DD-PBE0 on HSE06 geometries predicts that Cl_O-F_i in monoclinic zirconium oxide in P2_1/c (charge -1, spin 1/2, on the O site with 3 Zr at a mean 2.09 Å, about C1 symmetry, nucleus: Zr with 7 O at 2.04 to 2.35 Å and 1 Cl at 3.26 Å, 4.01 Å from the atom with the most spin) (remark: not checked against measurements; the sign means little, as η is near 1) has a quadrupolar coupling constant of ⁹¹Zr of 28.3 MHz. PBEsol on HSE06 geometries predicts that Al on Hf's site next to interstitial H in HfZrO4 in Pc (polar orthorhombic phase, Hf and Zr in alternate (001) planes, charge +1, spin 1/2, about C1 symmetry, nucleus: Zr with 7 O at 2.04 to 2.29 Å, 2.28 Å from the atom with the most spin) (remark: a lower, rearranged state exists) has a quadrupolar coupling constant of ⁹¹Zr of -30.4 MHz and a spin-up minus spin-down electron count in the atom's Voronoi cell of -0.007 electrons.